Simulation summary

Crystal  Space group  Method  Result
C14H10N2O9Zn  C2/c  r2SCAN+rVV10  valence-band hole effective mass at an angle of 2° to c 10 m_0; m_h* (2° from a*) 39 m_0
Fr3Sb2Cl9  P-3m1  r2SCAN+rVV10  ab-plane hole mass 1.4 m_0; m_h* along c 0.56 m_0